Computed values

[r2SCAN+rVV10] Zr2Al4C5 (space group R-3m), (0001) surface: E_surf = 1.4 J/m^2
[DD-RSH-CAM with spin-orbit coupling] SeO2 (space group P63/m, #176): computed Eg = 7.2 eV
[r2SCAN meta-GGA] HoCoSb (space group F-43m, #216): V/N = 21 Å3/atom
[HSE06 hybrid DFT] Bi2SeS2 (space group Pnma): computed lowest direct bandgap = 1.91 eV
[HSE06, on the structure from r2SCAN+rVV10] zinc blende Sn0.5Si0.5: electronic contribution to the relative permittivity at the HSE06 level = 13.66
[r2SCAN meta-GGA] Fe10Co3Si11 (space group P3, #143): bulk modulus = 220 GPa
[r2SCAN+rVV10] NbWReS6 (space group P21/m, #11), temperature: 300: mean κ_lat at room temperature with no phonon–isotope scattering (r2SCAN phonon BTE) = 59.99 W m-1 K-1, fractional four-phonon contribution to the inverse lifetime of heat-carrying phonons at room temperature from Boltzmann transport theory at the r2SCAN level = 3.1 %, phonon mean free path at which the normalized cumulative κL reaches 0.5 (BTE with r2SCAN, T = 300 K) = 220.2 nm
[HSEsol] Si6AsH3 (space group Cmc21, #36): magnetic moment per atom = 0.0 μB per atom
[optB86b-vdW] 3R β-In2Se3: magnetic moment per atom = 0.0 μB per atom
[r2SCAN meta-GGA] Ta16B15 (space group Imm2, #44): V/N = 12 Å3/atom
[r2SCAN+rVV10] (NO)(PF6) (space group P1, #1): density ρ = 2.85 g/cm³, formation energy with respect to competing phases = -46 meV/atom, atomization energy per atom = 3.95 eV per atom
[r2SCAN meta-GGA] Cs2CrH5 (space group P4/mmm, #123): V/N = 21 Å3/atom